Task: estimate the HISS result for a neutral missing Si atom (site 1 of 3) in tetragonal Pt3TaCa2Si4 [#115] (supercell size: 40 atoms).
Answer: N(E) within ~0.4 eV of EF 0.311 states/eV per atom

Task: estimate the HLE16 result for a substitutional Cd impurity at the Al site (6-fold site) in orthorhombic Al4Bi2O9 [#55] (1 of 8 replaced) (remark: doubtful).
Answer: net spin magnetisation per cell 1.001 μB